DFT results

zirconium monosilicide/InAlP2(001) stack by r2SCAN with HSE06 band edges (remark: this method failed a lab check: a barrier's change between two contacts on one III–V crystal; this method failed a lab check: a barrier's change between two nitrides or other such compounds on Si or Ge) => barrier height ΦBn 1.13 eV, barrier height ΦBp 1.10 eV
ZrNi2Si2/SiGe(001) stack by r2SCAN with HSE06 band edges (remark: this method failed its lab check) => barrier height ΦBn 0.69 eV, barrier height ΦBp 0.35 eV